1. V₂SnPtS₄Se₄, 2D sheet: DFT (PBE) (remark: doubtful: the cell and its end members may not have kept one structure) energy of mixing from VSnS2Se2 and VPtS2Se2 as such sheets 5.518 meV/atom